When the neutral Sc vacancy (VSc) in ScNb2B6 (space group P-31m) (54-atom cell) is calculated with PBEsol, the electronic density of states near the Fermi level (within about 0.4 eV) is 0.190 states/eV per atom.